Simulation summary

## Ca7 Cl2 H12 (#174)
HSE06 results
calculated minimum vertical gap between the valence and conduction bands: 5.01 eV
calculated electronic band gap E_g with SOC included: 4.82 eV

## Ba2 Cu1 Sb2 (#12)
HSE06 results
calculated minimum vertical gap between the valence and conduction bands: 0.20 eV
calculated electronic band gap E_g with SOC included: 0.12 eV
calculated minimum direct band gap with spin-orbit coupling: 0.18 eV

## Ba6 N1 Sn2 (#14)
HSE06 results
calculated minimum vertical gap between the valence and conduction bands: 0.42 eV
calculated electronic band gap E_g with SOC included: 0.36 eV

## Cs4CdBi2 (R-3m)
r2SCAN+rVV10 results
calculated minimum vertical gap between the valence and conduction bands: 0.93 eV
calculated electronic band gap E_g with SOC included: 0.53 eV

## C1 Cl1 Na3 O3 (#167)
HSE06 results
calculated minimum vertical gap between the valence and conduction bands: 6.07 eV
calculated electronic band gap E_g with SOC included: 6.07 eV

## Cl6 Gd1 Na3 (#146)
r2SCAN+rVV10 results
calculated minimum vertical gap between the valence and conduction bands: 4.44 eV

## CsC₄O₂N₂H₃S (#12)
HSE06 results
calculated minimum vertical gap between the valence and conduction bands: 4.17 eV
calculated electronic band gap E_g with SOC included: 4.14 eV

## Bi1 Cu2 La1 O2 Te2 (#99)
HSE06 results
calculated minimum vertical gap between the valence and conduction bands: 0.72 eV
calculated electronic band gap E_g with SOC included: 0.20 eV
calculated minimum direct band gap with spin-orbit coupling: 0.28 eV